Formula; System; Method; Remark; Bond distance of the new C–Zr bond in the final state [Å]
(100) crystal plane of beta-phase ZrF4, as a surface; "ligand transfer F* + AlCl(CH3)2 → CH3* + AlFCl(CH3), which hands CH3 to a top Zr atom (originally bonded to 6 F; already with 1 CH3 in place of as many F), surface unit cell of 1.54 nm²"; r2SCAN+rVV10; the product has a lower form; 2.19